{"compound": "ZrTi2PdSi4", "space_group": "Pm", "system": "+2.4% biaxial strain in (010), no Poisson relaxation", "method": "DFT-r2SCAN", "computed VBM–CBM gap [eV]": 0.0}